First-principles data

When Cu2BiAlOSe3 (P1) is calculated with r2SCANh, the computed Eg is 1.2 eV.
When BaSrW2O8 (I-4) is calculated with r²SCAN, the computed Eg is 5.0 eV.
We ran PBEsol on Ba2SrMoO6 (Fm-3m) and found that its computed Eg is 2.1 eV.
When GaAlAsSb (R3m) is calculated with PBEsol0, the computed Eg is 1.1 eV.
When LaZn2 (P6/mmm) is calculated with HSE06, the computed Eg is 0.0 eV.
We ran HSE06 on MgCu2SnTeSe3 (Cm) and found that its computed Eg is 0.9 eV.
When CaTiPt2Ge (I-4m2) is calculated with LDA, the computed Eg is 0.0 eV.
We ran PBEsol on NaInGa2S4 (I4/m) and found that its computed Eg is 1.0 eV.
When ZrSnTe4 (P3m1) is calculated with HSE06+D3(BJ), the computed Eg is 0.0 eV.
When Sn2PtS3Se3 (P3m1) (at 2 GPa) is calculated with LDA, the computed Eg is 0.0 eV.
When Ba2AuO2F (R-3m) (same cell size and shape as Ba2AgO2F) is calculated with mBJ, the computed Eg is 3.7 eV.
When MgSnS2 (P63mc) is calculated with HSE06, the computed Eg is 1.7 eV.
We ran HSE06 on YLuTa2O8 (C2) and found that its computed Eg is 5.7 eV.
We ran BEEF-vdW on NaInTe2 (P-3m1) and found that its computed Eg is 0.4 eV.
When Ta2WSi6 (C222) is calculated with WC, the computed Eg is 0.0 eV.
When CoSb3 skutterudite (pressure: 0.5 GPa) is calculated with r2SCAN+rVV10, the computed Eg is 0.5 eV. When CoSb3 (skutterudite, Im-3) at ambient pressure is measured, the band gap is 0.23 eV.
When 3R-WS2 (R3m) is calculated with HSE06+D3(BJ), the computed Eg is 1.3 eV. Experiment gives it an optical gap of 2.07 eV (3R).
We ran PBEsol+DMFT on RbCrF6 (R-3) and found that its computed Eg is 0.0 eV.
When Sn2PdTeS4Se (P1) is calculated with r2SCAN+D3(BJ), the computed Eg is 0.7 eV.
We ran HISS on ZnSiN2 (I-42d) (+2% isotropic strain within the (110) plane) and found that its computed Eg is 5.3 eV.
When Tl2SeBr6 (I4/m) is calculated with HSE06, the computed Eg is 2.7 eV.
We ran HSE06 on TiGeO4 (I-4m2) and found that its computed Eg is 4.0 eV.
When Sc3Ti3Ru2Al4 (I4/mmm) is calculated with PBEsol, the computed Eg is 0.0 eV.
When SnBiSe3 (R-3) is calculated with rev-vdW-DF2, the computed Eg is 0.0 eV.
We ran HSE06 on Mg2Pt2Ga (C2/m) and found that its computed Eg is 0.0 eV.
We ran mBEEF on RbNaLiP (R3m) (on the lattice of RbNaLiAs) and found that its computed Eg is 0.6 eV.
We ran r²SCAN on Mo7Ag (P4/mmm) and found that its computed Eg is 0.0 eV.
We ran GW (G0W0@r2SCAN) on InB3N4 (Cm) (+1% biaxial strain in the (001) plane, other dimensions held) and found that its computed Eg is 1.8 eV.
We ran rVV10 on Bi2Sc2STe5 (R3m) and found that its computed Eg is 0.6 eV.
We ran PBEsol+DMFT on Rh2CuGe (Fm-3m) and found that its computed Eg is 0.0 eV.
We ran HSE06 on Ba2SnPbO6 (C2/m) and found that its computed Eg is 1.4 eV.
We ran HSE06 on BaAg2SiSe4 (I-42m) (+1.5% biaxial strain in the (001) plane) and found that its computed Eg is 1.1 eV. Measurements on unstrained BaAg2SiSe4 (tetragonal, I-42m) find a band gap of 1.83 eV.